DFT results

With rev-vdW-DF2//r2SCAN+rVV10, we obtain for WOCl4 adsorbed on a full inhibitor layer of butanethiol (bound by BuSH → C4H9* + S* + ½ H2; 2.7 per nm²), less one molecule per cell, on W(110) (clean surface) (1.48 nm² cell) (remark: not checked against measurements) a molecular adsorption energy, E(surface + molecule) − E(surface) − E(molecule) of -3.56 eV.
With r²SCAN, we obtain for interstitial H near the interface of amorphous SiO2 on amorphous InGaZnO4 (5.7 Å into the amorphous SiO2 from interface 1, bonded to 1 O at charge +1, bonded to 1 Si at charge -1, Fermi level at the VBM of amorphous InGaZnO4, against H2 molecules) (remark: one site in one model; includes a wider rearrangement of the stack; its depth differs with its charge; not checked against measurements) a defect formation energy E_f for q = -1 of 3.61 eV.
Calculations on the gas-phase reaction Al(CH3)2Br → Al(CH3)2 + Br with r2SCAN+rVV10//PBE0-D3(BJ) (remark: not checked against measurements) yield a reaction enthalpy ΔrH at T = 298 K of 439.1 kJ/mol.
With HSE06-D3(BJ)//r2SCAN+rVV10, we obtain for the reaction SiH4(g) → SiH3* + H* (dissociative adsorption) at two neighbouring top atoms (bare C and bare C) on 4H-SiC(000-1), otherwise H-terminated (0.98 nm² cell) (remark: not checked against measurements) an adsorption energy before reaction (negative if bound) of -0.37 eV and an energy of the product relative to the separated reactants of -4.70 eV.